compound & system & functional & remark & result \\
\hline
aqueous-phase silicon–oxygen bond scission by OH⁻ in silicon oxynitride modeled as the Si(OSiH$_{3}$)$_{2}$(NH$_{2}$)-OSiH$_{3}$ cluster & 3 added explicit waters, c(etchant) = 1 mol/L, along the associative path & ωB97M-V/C-PCM//B3LYP-D4 & this method missed its lab check & effective activation Gibbs energy at 25 °C (maximum rise above the lowest preceding minimum, reactants included) 45.5 kJ mol⁻¹; log10 of the Eyring rate constant per bond (s⁻¹) at 25 °C and 1 M etchant 4.8 \\
Ta–O bond cleavage in TaO(OH)$_{2}$-OTaO(OH)$_{2}$ (a cluster model of Ta$_{2}$O$_{5}$) by F⁻ in aqueous solution & explicit solvation by 3 extra H2O, etchant conc. 1 M, alternate mechanism to the lowest found, via initial addition of the new ligand to the metal & PBE0-D3(BJ)/SMD//B3LYP-D4 & this method missed its lab check; the metal has fewer neighbors than in many solids, so may react far more easily than its film; the metal may hold too few waters; ωB97M-V's barriers on metals are below measured ones; forms with a further bridge, which can be much lower, were left out & effective activation Gibbs energy at 25 °C (maximum rise above the lowest preceding minimum, reactants included) 50.7 kJ mol⁻¹ \\
H$_{3}$PO$_{4}$-mediated Si–O cleavage in the SiF$_{3}$-OAs(OH)$_{2}$ model of arsenic-doped oxide in aqueous solution & 3 added explicit waters, c(etchant) = 1 mol/L, along the associative path & ωB97M-V/SMD//B3LYP-D4 & this method missed its lab check & effective activation Gibbs energy at 25 °C (maximum rise above the lowest preceding minimum, reactants included) 45.2 kJ mol⁻¹; log10 of the Eyring rate constant per bond (s⁻¹) at 25 °C and 1 M etchant 4.9; log_10 of the per-bond second-order Eyring rate constant (M⁻¹ s⁻¹) at 25 °C in the dilute limit 4.9 \\
the aqueous cleavage of the Si-N bond of Si(NHSiH3)F2-NHSiH3 (a cluster model of silicon nitride) by H3PO4 & 3 further explicit waters, etchant at 1 mol/L, associative path & LC-ωPBE-D3(BJ)/SMD//B3LYP-D4 & this method missed its lab check; ωB97M-V's Si-N barriers are far below those from measured etch rates & effective activation Gibbs energy at 25 °C (maximum rise above the lowest preceding minimum, reactants included) 35.5 kJ mol⁻¹; log10 of the Eyring rate constant per bond (s⁻¹) at 25 °C and 1 M etchant 6.6 \\